Computed values

Al with Cr in solid solution (600 K) by r2SCAN -> volume added per dissolved atom -3.42 Å³